Calculated properties

pristine TiN(100), MoO2Cl2 adsorbed on a full inhibitor layer of methanesulfonic acid (bound by MeSO3H → CH3SO3* + ½ H2; 5.6 per nm²), less one molecule per cell,, cell footprint 1.78 nm², gas pressure set to 10 Pa by transition-state theory on r2SCAN+rVV10 (remark: not checked against measurements; its electronic state is in doubt; with estimated vibrations) → log10 of the fractional coverage of physisorbed or chemisorbed intact molecules in equilibrium with the gas at 400 °C, not counting reactions -1.4
pristine W(110), reaction Hf(NMe2)4 → C8H23HfN4* + H* (by C-H scission; Hf(NMe2)4 = tetrakis(dimethylamido)hafnium) at a full inhibitor layer of CF3C2H4SH (bound by CF3C2H4SH → C3H4SF3* + ½ H2; 6.1 per nm²), cell footprint 1.48 nm², gas pressure set to 10 Pa by transition-state theory on rev-vdW-DF2//r2SCAN+rVV10 (remark: not checked against measurements; from a constrained structure, not a true saddle; the final products' energy is unknown; with estimated vibrations) → log10 of the site-normalised net rate (s⁻¹) at 150 °C, parallel reactions not considered -98.9, log10 of the site-normalised net rate (s⁻¹) at 250 °C, parallel reactions not considered -81.3, log10 of the site-normalised net rate (s⁻¹) at 350 °C, parallel reactions not considered -69.3
amorphous SiO2 with 4.1 OH per nm², reaction O-H* + TiBr4 → O-TiBr3* + HBr at a full inhibitor layer of (dimethylamino)trimethylsilane (bound by SiMe3(NMe2) + H* → SiC3H9* + C2H7N; 2.8 per nm²), 1.45 nm² cell by ωB97M-V//r2SCAN+rVV10 (remark: not checked against measurements; one patch of a glass that a learned potential made; the slab has a lower form) → E_TS − E(separated reactants) 1.45 eV, activation barrier from the adsorbed state 2.01 eV, increase in TS energy caused by the inhibitor, relative to the uninhibited surface, each at its best site 1.62 eV, E(adsorbed products) − E(separated reactants) 0.37 eV, energy of the separated products relative to the separated reactants 0.65 eV
a-HfO2 surface covered with fluorine at 6.7 atoms/nm², reaction Mo(CO)6 → Mo(CO)5* + CO, cell footprint 1.19 nm², gas pressure set to 10 Pa by transition-state theory on r2SCAN+rVV10 (remark: not checked against measurements; one patch of a glass that a learned potential made; the slab has a lower form) → E_a for desorption of the gaseous product (Arrhenius, 250 °C) 0.35 eV, log10 of the pre-exponential of the product desorption step in s⁻¹ at 250 °C 15.4, decadic logarithm of the rate constant for release of the gaseous product from the surface in s⁻¹ at 250 °C 12.1
pristine Ru(0001), reaction Hf(NMe2)4 → C8H23HfN4* + H* (by C-H scission; Hf(NMe2)4 = tetrakis(dimethylamido)hafnium) at a full inhibitor layer of (dimethylamino)dimethyl(octyl)silane (bound by SiMe2(nOct)(NMe2) → SiC12H28N* + ½ H2; 1.9 per nm²), less one molecule per cell,, in-plane cell area 1.57 nm² by r2SCAN+rVV10 (remark: an unconfirmed saddle; the inhibitors move aside, over an unknown barrier; the reference layer relaxed to a lower form) → reacting C···H separation at the transition state 1.64 Å, reacting H···Ru separation at the transition state 1.75 Å, reacting C···Ru separation at the transition state 2.47 Å
bare Cu(111), reaction SiC4H11* → C4H9* + SiH* + H* at a full inhibitor layer of butylsilane (bound by SiH3(nBu) → SiC4H11* + ½ H2; 6.1 per nm²), 1.48 nm² cell by rev-vdW-DF2//r2SCAN+rVV10 (remark: r2SCAN+rVV10 missed its lab check on layers' densities and losses; a higher saddle may lie on the way; a surface atom is also pulled from its site) → E_a 2.02 eV